protactinium diantimonide(100) (space group P4/nmm), t_film = 6.4 Å | r2SCAN | WF: 3.95 eV
CoNiBr4 (space group P2/m), sheet, 2 layers | rev-vdW-DF2 | WF: 6.03 eV
B27 titanium monosilicide(001), t_film = 7.4 Å | r2SCAN | WF: 4.11 eV
ScP (space group P63/mmc), (11-20) surface, 5.5 Å film | PBEsol (remark: doubtful) | WF: 4.22 eV